First-principles data

Formula  Case  Functional  Remark  Result
Ge(100)-(2×1) surface made up of H–Ge–Ge–OH dimers with all OH groups on one side of the row  band of the skeletal bend at Hf bonded to three N and O (mixed with the motion of the slab's own bonds; Hf-O stretch of O bonded to Ge and Hf; one mode per cell) at the reacting site after the step O-H* + Hf(NEtMe)4 → O-Hf(NEtMe)3* + HNEtMe, 1.3 nm² surface cell  DFT-PBEsol  not checked against measurements; the product may have lower forms; rough, from few k-points  infrared intensity (per cell, summed over both in-plane directions) 18 km/mol
Si(110), with one H on each top Si atom  band of the bend of SiH bonded to three Si (8 modes per cell) at the reacting site after the step Si-H* + MoO2Cl2 → Si-MoO2Cl* + HCl, 1.3 nm² cell  DFT-PBEsol  not checked against measurements; a dipole slope is far from the other methods'; the product may have lower forms; rough, from few k-points  infrared intensity (per cell, summed over both in-plane directions) 2000 km/mol
amorphous SiO2 with a surface OH density of 4.1 nm⁻²  band of the scissor of CH2 bonded to C and N (mixed with the antisymmetric deformation of CH3 bonded to C; 2 modes per cell) at the reacting site after the step O-H* + O-Hf(NEtMe)3* → (O)2Hf(NEtMe)2* + HNEtMe (earlier: Hf(NEtMe)4 binds at O-H and loses NEtMe as HNEtMe), 1.5 nm² surface cell  r2SCAN+rVV10  not checked against measurements; one small patch, and a learned potential made the glass; the product may have lower forms  infrared intensity (per cell, field normal to the surface) 2.6 km/mol
(0001) surface of β-Si3N4 bearing 6.0 NH2 and 6.0 NH per square nanometer  band of the twist of NH2 bonded to two Si (one mode per cell) at the reacting site after the step N-MoCl4* + NH3 → N-MoCl3(NH2)* + HCl (earlier: MoCl5 binds at N-H and loses Cl as HCl; one surface proton had also moved), 1.5 nm² surface cell  r2SCAN+rVV10  not checked against measurements; the product may have lower forms  infrared intensity (per cell, field normal to the surface) 6.5 km/mol
hydroxylated α-Al2O3(0001), with 15.3 bridging OH per nm²  band of the O-H stretch of OH bonded to two Al (one mode per cell) at the reacting site after the step O-H* + SiH3(NSi2H6) → O-SiH3* + disilazane, 1.4 nm² cell  DFT-PBEsol  not checked against measurements; the product may have lower forms  infrared intensity (per cell, field normal to the surface) 61 km/mol
(-111) facet of monoclinic HfO2 hydroxylated to 2.3 terminal and 2.3 bridging OH sites per nm²  band of the skeletal bend at Mo bonded to five C and O (mixed with the skeletal bend at C bonded to Mo and O; skeletal bend at O bonded to C and Hf; the 2nd highest in wavenumber of 3 such; 2 modes per cell) at the reacting site after the step Mo(CO)6 → Mo(CO)5* + CO, 1.3 nm² surface cell  r2SCAN+rVV10  not checked against measurements; the product may have lower forms  infrared intensity (per cell, field normal to the surface) 14 km/mol
(10-10) surface of AlN with one NH2 group bonded to each outermost aluminum and one hydrogen atom to each outermost nitrogen  band of the scissor of NH2 bonded to Al (4 modes per cell) at the reacting site after the step N-H* + HfCl4 → N-HfCl3* + HCl, 0.9 nm² surface cell  r2SCAN+rVV10  not checked against measurements; noisy force constants; the product may have lower forms  infrared intensity (per cell, field normal to the surface) 39 km/mol
a-Si2N2O with 1.7 NH2, 3.4 OH and 3.4 NH surface sites per nm²  band of the symmetric Si-N stretch of NH bonded to two Si (one mode per cell), 1.2 nm² surface cell  DFT-PBEsol  not checked against measurements; one small patch, and a learned potential made the glass; less sure, as it couples to atoms that were held  infrared intensity (per cell, field normal to the surface) 9.2 km/mol
Si0.25Ge0.75(001)-2×1:H (termination intact outside the reaction site)  band of the rock of GeH3 bonded to Si (mixed with the motion of the slab's own bonds; 4 modes per cell) at the reacting site after the step Ge2H6(g) → GeH3* + GeH3* (at the two atoms of one dimer (bare Si and bare Si)), 2.5 nm² surface cell  DFT-PBEsol  not checked against measurements; the product may have lower forms; rough, from few k-points  infrared intensity (per cell, summed over both in-plane directions) 45 km/mol